compound & space group & case & theory & remark & result \\
\hline
MgZnCl4 & P2/m & - & PBE+D3(BJ) & - & hole mass (harmonic mean over directions) 1.387 m_e; shear modulus (Hill average) 12.39 GPa; Young's modulus (Hill average) 31.65 GPa \\
Y4O4BrCl3 & I4mm & - & PBE & doubtful & hole mass (harmonic mean over directions) 1.171 m_e \\
GeHf$_2$O$_6$ & C2 & - & PBEsol & doubtful & hole mass (harmonic mean over directions) 4.180 m_e \\
InGaAl2Sb4 & I-42m & - & PBEsol & - & hole mass (harmonic mean over directions) 0.092 m_e; shear modulus (Hill average) 27.06 GPa; Young's modulus (Hill average) 68.91 GPa; highest zone-centre vibration of the computed cell 315.7 cm⁻¹; energy of mixing from GaAlSb2 and InAlSb2 in the P-4m2 structure -1.191 meV/atom; Poisson's ratio (Hill average) 0.273 \\
Mo$_2$SSe$_2$Te & P2$_1$/m & sheet, 1L nanosheet & r²SCAN+D3(BJ) & - & hole mass (harmonic mean over directions) 0.630 m_e \\
B3 beryllium telluride & - & - & GLLB-SC & - & hole mass (harmonic mean over directions) 0.295 m_e \\
BiSbSe$_3$ & C2/m & sheet, 1L nanosheet & revPBE+D3(BJ) & - & hole mass (harmonic mean over directions) 0.674 m_e \\
Cd$_3$Mg$_3$TeS$_5$ & P31m & - & PBE & - & hole mass (harmonic mean over directions) 0.463 m_e; energy of mixing from MgCdS2 and MgCdTe2 in the P3m1 structure 10.29 meV/atom \\